IrPd2Zn5 (I4/mmm), neutral Pd-on-Ir antisite, 32-atom cell | PBEsol | electronic density of states near the Fermi level (within about 0.4 eV) 0.284 states/eV per atom